{"compound": "TiSnS3", "space_group": "Pnma", "system": "(001) surface, top layer S, then Sn, from the bulk band edges", "method": "HSE06", "electron affinity [eV]": 4.61}
{"compound": "C8H4KNO2", "space_group": "P21/c", "method": "r2SCAN+rVV10", "single-layer thickness (outermost atoms, center to center) [angstrom]": 13.67, "center-to-center distance between adjacent layers in the bulk [angstrom]": 13.45, "nearest atom-pair distance across the interlayer gap [angstrom]": 2.29}
{"compound": "Tl2CS3", "space_group": "C2/c", "system": "(11-1) surface, top layer S, then TlS, from the bulk band edges", "method": "HSE06", "electron affinity [eV]": 3.51}
{"compound": "Ba3TiS5", "space_group": "I4/mcm", "system": "interstitial S", "method": "r2SCAN+rVV10 with HSE06 band edges", "0–0 transition energy for hole capture starting from charge state -2 [eV]": 1.75, "lattice reorganization energy λ (h⁺ capture, initial q = -2) [eV]": 0.91, "mean phonon energy Eph for capture of a hole by the -2 charge state [meV]": 25, "lower limit on the Huang–Rhys factor for hole capture by a center of charge -2": 36.9, "classical nonradiative hole-trapping barrier (defect charge -2 before capture) [eV]": 0.19, "luminescence band maximum for radiative capture of a hole by the defect with charge -2 [eV]": 0.84}
{"compound": "α-quartz GeO2", "system": "defect pair of interstitial H and Hf incorporated on the Ge sublattice", "method": "HSE06", "remark": "the host may rearrange around Hf_Ge–H_i(-1); the host may rearrange around H_i(-1)", "binding energy for EF at the CBM (positive = bound) [eV]": 0.60}
{"compound": "monoclinic ZrO2", "system": "defect pair of Ca incorporated on the Zr sublattice and Ca incorporated on the Zr sublattice", "method": "HSE06", "remark": "shallow levels aren't counted", "most negative stable charge state [e]": -4}
{"compound": "SrAgBiSe3", "space_group": "P21/m", "system": "(10-1) surface, top layer Sr, then Se, from the bulk band edges", "method": "r2SCAN+rVV10", "E_vac − E_VBM [eV]": 3.59}
{"compound": "YCr4Al8", "space_group": "I4/mmm", "system": "(110) surface, top layer 2 Al, then 2 Al and YCr2", "method": "r2SCAN", "work function φ [eV]": 4.55}
{"compound": "double perovskite Sr2InNbO6", "space_group": "P21/c", "system": "(10-1) surface, top layer O, then O and O", "method": "r2SCAN", "surface energy per unit area [J m⁻²]": 1.27}
{"compound": "SrSi6", "space_group": "Cmcm", "system": "(110) surface, top layer 2 Si, then 2 Si and Sr", "method": "r2SCAN", "out-of-plane displacement of outer silicon atoms (positive away from the slab centre) [angstrom]": -0.49}
{"compound": "La3IrAl3Si2", "space_group": "P-62m", "system": "(11-20) surface, top layer Al, then 2 La", "method": "r2SCAN", "work function φ [eV]": 2.42}
{"compound": "Ge5Si11", "space_group": "Cm", "system": "N incorporated on the Ge sublattice, site 2a at 0.53 0 0.61", "method": "r2SCAN with HSE06 band edges", "FWHM at 300 K of the luminescence from hole capture by a centre of charge -1 [eV]": 0.28}
{"compound": "BP1−xAsx (x = 0.108)", "space_group": "F-43m", "system": "disordered solid solution", "method": "r2SCAN", "mean separation between nearest-neighbor boron and phosphorus atoms [angstrom]": 1.97, "mean separation between nearest-neighbor boron and arsenic atoms [angstrom]": 2.04}
{"compound": "La3Al11", "space_group": "Immm", "system": "(123) surface, top layer 2 Al, then Al", "method": "r2SCAN", "surface energy per unit area [J m⁻²]": 0.96}
{"compound": "TaVO5", "space_group": "P21/c", "system": "N on O's site, site 4e at 0.2 0.25 0.37", "method": "HSE06", "triple donor level (3+/2+) above Ev [eV]": 1.12, "triple donor level (3+/2+) below Ec [eV]": 2.48}
{"compound": "Zr3Nb3Ni16Ge7", "space_group": "Fm-3m", "system": "disordered solid solution", "method": "r2SCAN", "average volume per atom [Å³ per atom]": 13.0}
{"compound": "SnS2", "space_group": "Fd-3m", "system": "S-on-Sn antisite", "method": "DD-RSH-CAM", "remark": "further charges may be stable", "donor level (+/0) above Ev [eV]": 0.97, "donor level (+/0) below Ec [eV]": 1.54}
{"compound": "Zn5SeS4", "space_group": "I-4m2", "system": "Se-on-Zn antisite, site 4e at 0 0 0.2", "method": "HSE06", "double donor level (2+/+) above Ev [eV]": 0.31, "double donor level (2+/+) below Ec [eV]": 2.73, "donor level (+/0) above Ev [eV]": 0.67, "donor level (+/0) below Ec [eV]": 2.37, "acceptor level (0/−) above Ev [eV]": 2.16, "acceptor level (0/−) below Ec [eV]": 0.89}
{"compound": "PbIBr", "space_group": "Pnma", "system": "Bi incorporated on the Pb sublattice, in the growth that favours it most", "method": "r2SCAN+rVV10 with HSE06 band edges", "remark": "further charges may be stable", "formation energy with the Fermi level at midgap [eV]": 1.11}
{"compound": "Li8TaNb7O24", "space_group": "R3", "system": "O vacancy, site 9b at 0.02 0.67 0.22", "method": "DD-RSH-CAM", "remark": "further charges may be stable", "0–0 transition energy for hole capture starting from charge state +1 [eV]": 4.63, "lattice reorganization energy λ (h⁺ capture, initial q = +1) [eV]": 1.27, "mean phonon energy Eph for capture of a hole by the +1 charge state [meV]": 79, "lower limit on the Huang–Rhys factor for hole capture by a center of charge +1": 16.0, "classical nonradiative hole-trapping barrier (defect charge +1 before capture) [eV]": 2.23, "luminescence band maximum for radiative capture of a hole by the defect with charge +1 [eV]": 3.36}
{"compound": "BaMgMnF7", "space_group": "P21/c", "system": "(010) surface, top layer F, then F (out of 3 F), 2 F (out of 3 F) and Mg, from the bulk band edges", "method": "HSE06", "electron affinity [eV]": 5.79}
{"compound": "Na3YBr6", "space_group": "P21/c", "system": "(10-1) surface, top layer Br, then Br", "method": "r2SCAN+rVV10", "out-of-plane displacement of outer bromine atoms (positive away from the slab centre) [angstrom]": -0.07}
{"compound": "Co3GaGe2", "space_group": "P6/mmm", "system": "(0001) surface, ending in half a plane of Ge over Co3Ga", "method": "r2SCAN", "sphere-integrated magnetisation of the outermost cobalt atoms [μ_B]": 1.13}
{"compound": "Ba2GeSe2S2", "space_group": "P21/m", "system": "(001) surface, top layer Ba, then S, from the bulk band edges", "method": "HSE06", "E_vac − E_VBM [eV]": 4.65}
{"compound": "Sr2GeO4", "space_group": "P21/c", "system": "V on Ge's site, in the growth that favours it most", "method": "r2SCAN with HSE06 band edges", "formation energy with the Fermi level at midgap [eV]": -0.80}
{"compound": "Zr2Te", "space_group": "C2/m", "system": "(100) surface, top layer Te, then Zr", "method": "r2SCAN+rVV10", "work function φ [eV]": 4.03}
{"compound": "Mg2V2O7", "space_group": "C2/c", "system": "(011) surface, ending in 2 O over O, from the bulk band edges", "method": "r2SCAN", "electron affinity [eV]": 5.02}
{"compound": "Cu2Cd0.5Mn0.5GeS4", "space_group": "Pmn21", "system": "disordered solid solution", "method": "r2SCAN", "mean separation between nearest-neighbor cadmium and sulfur atoms [angstrom]": 2.54, "mean separation between nearest-neighbor manganese and sulfur atoms [angstrom]": 2.43}
{"compound": "Ba2SrWO6", "space_group": "I4/m", "system": "(100) surface, top layer O, then O and Ba2SrWO2, from the bulk band edges", "method": "HSE06", "electron affinity [eV]": 2.18}
{"compound": "Sb2OS2", "space_group": "C2/m", "method": "r2SCAN+rVV10", "layer exfoliation energy [meV/Å^2]": 24.4, "E_exfoliation [meV per atom]": 100, "depth of the monolayer valence band maximum below the vacuum level [eV]": 5.59}
{"compound": "wurtzite ZnO", "space_group": "P63mc", "system": "In on Zn's site next to a vacancy of O", "method": "HSE06", "transition level (3+/+) above Ev [eV]": 0.70, "transition level (3+/+) below Ec [eV]": 1.83}
{"compound": "Ga2CrMoO6", "space_group": "C2/c", "system": "(110) surface, top layer O, then Cr", "method": "r2SCAN+U", "ESS − EV (filled surface states) [eV]": 0.16, "energy separation of unfilled surface states below the conduction-band bottom [eV]": 0.35, "isotropic part of the surface stress tensor (positive for tension) [N/m]": -0.1}